Computed values

With r2SCAN meta-GGA, we obtain for the Sr₂CeO₄ (100) surface (Pbam) (slab thickness = 12.1 Å) a computed direct band gap of 2.398 eV. With r2SCAN+rVV10, we obtain for the MnAlB (010) surface (C2/m) (slab thickness = 7.3 Å) a magnetization M of 0.52 Bohr magnetons per atom. With DFT (PBEsol), we obtain for the Mg₅Zn (110) surface (P4/mmm) (slab thickness = 6.7 Å) a specific surface energy of 0.80 J m-2. Calculations on the HgP₂ (001) surface (P4₃2₁2) (slab thickness = 9.8 Å) with HSE06 hybrid DFT yield a nearest-neighbor distance averaged over all atoms of 2.281 angstrom, an extent of the slab's atomic coordinates along the surface normal of 7.668 angstrom and a minimum nearest-neighbour distance of 2.172 angstrom. With DFT (PBEsol), we obtain for the (311) surface of VMo (Fd-3m) (11.0 Å film) an E_vac − E_F of 3.83 eV. With DFT (PBEsol), we obtain for MoMn2Ga (P4/mmm) a lowest zone-center optical phonon frequency (negative if imaginary) of 120.7 cm⁻¹. With r2SCAN meta-GGA, we obtain for Ni₅InSe (P4/mmm) a DOS within ~0.4 eV of E_F of 0.585 states/eV per atom. With r2SCAN meta-GGA, we obtain for the neutral nitrogen self-interstitial (Nᵢ) in CrN₂ (P6̄m2) (36-atom cell, N-rich growth conditions) (remark: doubtful) a defect formation energy of 7.56 eV. With HSE06 hybrid DFT, we obtain for the AuAlS₂ (110) surface (P2/c) (slab thickness = 15.7 Å) a computed bandgap energy of 1.77 eV. With r2SCAN+D3(BJ), we obtain for the neutral hydrogen vacancy (V_H) in TaSe₂H (R3m) (periodic cell with 28 atoms) an average outward movement of the atoms coordinating the defect site of 0.053 angstrom and a max. displacement of host atoms of 0.053 angstrom. Calculations on a rhodium substitutional on strontium (Rh_Sr) in tetragonal SrTiO₃ (I4/mcm) (substituted fraction x = 1/8) with r2SCAN+D3(BJ)-ATM yield a substitution energy of 8.93 eV. Calculations on the SrPd₂Al (112̄0) surface (R3̄m) (slab thickness = 8.7 Å) with r2SCAN meta-GGA yield a computed bandgap energy of 0.00 eV. Calculations on MgInSnBi (P4mm) with r2SCAN meta-GGA yield a mean atomic volume of 26.9 Å³ per atom. Calculations on the (100) surface of CdHg4Se3Te2 (Imm2) (8.9 Å film) with BLYP yield an EA of 4.39 eV. With DFT-LDA, we obtain for Pd₅Cu₅B₂ (F4̄3m) a DOS within ~0.4 eV of E_F of 0.317 states/eV per atom. Calculations on Ti₂Nb₂GaC₃ (P6₃/mmc) with LDA+SOC yield a DOS within ~0.4 eV of E_F of 0.458 states/eV per atom. With MEAM (force field), we obtain for Co₂Pd₃ (R3̄m) (remark: without LO-TO splitting) a maximum zone-center phonon frequency (no LO-TO splitting) of 309 cm⁻¹. With DFT (PBEsol), we obtain for the neutral hydrogen interstitial (Hᵢ) in MgCd₂ZnSe₄ (Pm) (periodic cell with 32 atoms) a computed widest band gap in the vicinity of the Fermi level of 0.786 eV and a computed HOMO-LUMO energy gap ΔE_HL of 0.000 eV. Calculations on the (010) surface of SnGeSeTe (Cc) (12.6 Å film) with DFT-LDA yield an EA of 4.30 eV. Calculations on the Cu₂InAlSe₄ (100) surface (I4̄2m) (slab thickness = 5.7 Å) with DFT (PBEsol) yield a valence band maximum below the vacuum level of 4.97 eV. Calculations on a titanium substitutional on aluminum (Ti_Al) (site 1 of 3) in WAl₅ (P6₃22) (substituted fraction x = 1/40) with r2SCAN meta-GGA yield a unit-cell parameter a of 4.871 angstrom, a c lattice constant of 8.844 angstrom, an average of the 12 shortest interatomic distances from the doping site of 2.795 angstrom and a relative change in volume per atom of 0.218 %. With r2SCAN meta-GGA, we obtain for a neutral Ni-on-Co antisite in CoPtNi3Al3 (P4mm) (32-atom cell, from the pure elements) a defect formation energy of -0.19 eV. With PET-OMat-S+D3(BJ) (machine-learned potential), we obtain for the neutral phosphorus vacancy (V_P) (site 2 of 6) in In₃AlNP₃ (R3m) (relative to the pure elements, supercell of 48 atoms) a defect formation energy of 3.38 eV. Calculations on Cs3RbAu4O4 (Imm2) with r2SCAN meta-GGA yield a bulk modulus B of 27 GPa.